{"formula": "reconstructed m-HfO₂(001), clean until 0.9 O per nm² were replaced by S", "case": "recoil ejection of S from the surface, outermost surface S, 3-fold coordinated to Hf, kicked straight out along the normal, lateral cell area 1.06 nm², 0 K", "xc": "r2SCAN molecular dynamics", "remark": "not checked against measurements", "threshold recoil energy [eV]": 8.30, "ratio of the threshold recoil energy to the frozen-atom removal energy": 1.07}